Calculated properties

crystal & space group & functional & volume magnetization μ0M [T] \\
\hline
LiAm(CN₂)₂ & P2₁/m & DFT-r2SCAN & 0.72 \\